Ba<sub>3</sub>Sr<sub>3</sub>Sb<sub>2</sub>N<sub>2</sub> (space group P6<sub>3</sub>/mmc, hexagonal)
functional: r2SCAN+rVV10
elastic constant C<sub>11</sub>: 84.5 GPa
elastic constant C<sub>12</sub>: 18.1 GPa
elastic constant C<sub>13</sub>: 18.5 GPa
elastic constant C<sub>33</sub>: 93.1 GPa
elastic constant C<sub>44</sub>: 30.9 GPa

C<sub>16</sub>H<sub>38</sub>Br<sub>2</sub>N<sub>2</sub>O<sub>2</sub> (space group P-1, triclinic)
functional: r2SCAN+rVV10
elastic constant C<sub>44</sub>: 4.2 GPa
elastic constant C<sub>55</sub>: 9.8 GPa
elastic constant C<sub>66</sub>: 9.2 GPa
elastic constant C<sub>14</sub>: 2.9 GPa
elastic constant C<sub>15</sub>: 4.3 GPa
elastic constant C<sub>16</sub>: 5.1 GPa